First-principles data

r2SCAN on HSE06 geometries predicts that Si_C–Ti_Si in 4H-SiC (4H polytype, charge -1, spin 1/2, on the quasi-cubic site of C and the quasi-cubic site of Si, about Cs symmetry, nucleus: Si with 3 Si at 2.17 Å and 1 Ti at 2.35 Å, part of the defect, 2.35 Å from the atom with the most spin) (remark: a mean over unlike nuclei or directions; the isotropic part lacks core polarization) has a ²⁹Si a_iso of 24.2 MHz and an axial component b of the ²⁹Si hyperfine tensor (A∥ = a + 2b) of 0.32 MHz.